DFT results

DFT-r2SCAN run on rhombohedral Y8As3PS3 (space group No. 166) finished: density of electronic states g(E) within roughly 0.4 eV on either side of the Fermi level = 0.353 states/eV per atom
DFT-HSE06 run on Ba4GeTeI2 (space group P2/m), Si substituting for Ge, 1 in 4 finished: computed widest gap in the density of states around EF = 0.426 eV, computed HOMO-LUMO gap = 0.426 eV
DFT-PBEsol run on orthorhombic WNbB (space group No. 63), (100)-oriented surface, 9.7-Å-thick slab finished: density of electronic states g(E) within roughly 0.2 eV on either side of the Fermi level = 0.659 states/eV per atom
DD-RSH-CAM+SOC run on Sr2Ag2ZrS5 (space group C2/m), neutral Zr-on-Sr antisite, 30-atom cell finished: computed HOMO-LUMO gap = 1.129 eV
r2SCAN+D3(BJ)-ATM+SOC run on Sc3IrGa3 (space group C2/m), neutral Ga vacancy (next to 1 Ga, 1 Ir and 7 Sc), 42-atom cell finished: density of electronic states g(E) within roughly 0.4 eV on either side of the Fermi level = 0.625 states/eV per atom
DFT-r2SCAN run on monoclinic HgAg2SiS2Se2 (space group No. 5), Te-for-Se substitution, 1 of 8 replaced finished: substitution energy = 0.46 eV
PET-MAD-S 1.6 (machine-learned potential) run on rhombohedral AuBa2Si (space group No. 160), (11-20)-oriented surface, 4.4-Å-thick slab finished: γ_surf = 0.55 J/m2
DFT-HSE06 run on CaMgSn6 (space group P4/mmm), neutral Ca vacancy, 32-atom cell, from the pure elements (remark: doubtful: it includes the strain energy of another functional's geometry) finished: defect formation enthalpy ΔHf = 1.80 eV
DFT-HSE06 run on triclinic Al2Ga6N5As3 (space group No. 1), neutral Al-site vacancy (next to 2 N), 32-atom cell, chemical potentials of the pure elements (remark: doubtful: it includes the strain energy of another functional's geometry) finished: defect formation enthalpy ΔHf = 2.64 eV
rVV10 run on rhombohedral SnZrHfS6 (space group No. 146) finished: E_form = -1.24 eV atom⁻¹
sX-LDA run on monoclinic BaSeAs2O8 (space group No. 12) finished: computed VBM–CBM gap = 3.19 eV
DFT-r2SCAN run on Ga2Zn2Au5, film with its surfaces parallel to the (001) planes, thickness: approx. 10 Å, indexing: ordered cell, substitution: Ag for outermost Au finished: density of electronic states g(E) within roughly 0.2 eV on either side of the Fermi level = 0.237 states/eV per atom
r2SCAN+rVV10 run on SiN2 (space group Pa-3), Rh substituting for Si, 1 in 16 finished: net spin magnetisation per cell = 1 μ_B, largest local spin magnetic moment μ_spin = 0.447 μ_B
r2SCAN+rVV10 run on TaRuCoGa (space group F-43m), neutral Ga-on-Ru antisite, 32-atom cell finished: density of electronic states g(E) within roughly 0.4 eV on either side of the Fermi level = 0.347 states/eV per atom, electron spin polarization in an energy window around EF = 76.81 %, net spin magnetisation per cell = 9.004 μ_B, largest local spin magnetic moment μ_spin = 1.318 μ_B
DFT (LDA) run on orthorhombic IrMg6 (space group No. 63), neutral Ir-site vacancy, 42 atoms/cell finished: density of electronic states g(E) within roughly 0.4 eV on either side of the Fermi level = 0.427 states/eV per atom
PET-OMat-S (machine-learned potential) run on trigonal SnPb2STe2 (space group No. 156), (11-20)-oriented surface, 4.4-Å-thick slab finished: γ_surf = 0.14 J/m2
optB88-vdW run on monoclinic Ge2SnF8 (space group No. 12), freestanding sheet, 3-layer slab finished: electron affinity χ = 3.85 eV
DFT-r2SCAN run on cubic VCsCl6 (space group No. 216), (110)-oriented surface, 10.6-Å-thick slab finished: electron affinity χ = 6.34 eV
DFT-r2SCAN run on orthorhombic SnZn5Ti2 (space group No. 55), Zr-for-Ti substitution, 1 of 8 replaced finished: density of electronic states g(E) within roughly 0.4 eV on either side of the Fermi level = 0.394 states/eV per atom
DFT-r2SCAN run on tetragonal Co5Ti3B2 (space group No. 127) finished: density of electronic states g(E) within roughly 0.4 eV on either side of the Fermi level = 0.595 states/eV per atom
DFT-HSE06 run on tetragonal Zn4CdTe5 (space group No. 82), (100)-oriented surface, 14.6-Å-thick slab finished: ionisation energy = 5.78 eV
DFT-PBEsol run on alpha-gallium trifluoride, (10-10)-oriented surface, 5.8-Å-thick slab finished: ionisation energy = 9.83 eV
DFT-PBEsol run on orthorhombic Sn2Ge6Se6TeS (space group No. 44) finished: R(589 nm) = 71.75 %, refractive index at 589 nm = 4.421, imaginary part of the refractive index at 589 nm = 5.763, refractive index at 193 nm = 1.266, imaginary part of the refractive index at 193 nm = 1.910
DFT-HSE06 run on tetragonal HfGeSe (space group No. 129), (100)-oriented surface, 3.7-Å-thick slab (remark: doubtful: the k-mesh, or the interpolation on it, may be too coarse) finished: vacuum work function = 4.38 eV
DFT-HSE06 run on orthorhombic Ga2In4PAs5 (space group No. 25), neutral In-site vacancy (site 3 of 4), 24-atom cell, chemical potentials of the pure elements (remark: doubtful: it includes the strain energy of another functional's geometry) finished: defect formation enthalpy ΔHf = 4.31 eV
DFT-r2SCAN run on monoclinic In5Zn2Hf4 (space group No. 10) finished: average distance d_avg from Hf to the 12 nearest atoms = 3.057 Å
N12 run on tetragonal Zn3Hf5 (space group No. 123) (remark: doubtful: it includes the strain energy of another functional's geometry) finished: E_form = -0.16 eV atom⁻¹
DFT-HSE06 run on Pd3Cu5 (space group Cmmm), neutral O interstitial, 32-atom cell finished: density of electronic states g(E) within roughly 0.4 eV on either side of the Fermi level = 0.226 states/eV per atom
DFT-HSE06 run on orthorhombic Y2Se2Te (space group No. 71) finished: lattice parameter a = 4.235 Å, b = 5.638 Å, unit-cell parameter c = 13.46 Å, density = 4.788 g/cm³, mean NN distance = 2.890 Å, average distance d_avg from Se to the 4 nearest atoms = 2.846 Å
PBEsol+D3(BJ) run on orthorhombic InNa5O4 (space group No. 59), (010)-oriented surface, 11.4-Å-thick slab finished: electron affinity χ = 1.81 eV
DFT-HSE06 run on monoclinic Cd2ZnBe2SSe4 (space group No. 8) finished: density = 4.979 g/cm³, mean NN distance = 2.310 Å, lattice parameter a = 20.83 Å, b = 3.919 Å, unit-cell parameter c = 5.560 Å, conventional unit cell angle β = 105.4 °
DFT-HSE06 run on hexagonal Pd6SiSb2 (space group No. 189), (10-10)-oriented surface, 6.0-Å-thick slab (remark: doubtful: it includes the strain energy of another functional's geometry) finished: γ_surf = 0.92 J/m2